{"compound": "Ga6Te2SSe3", "system": "nanosheet", "method": "PBE", "remark": "doubtful: the cell and its end members may not have kept one structure", "energy of mixing from Ga2TeSe and Ga2SSe as such sheets [meV/atom]": -8.887}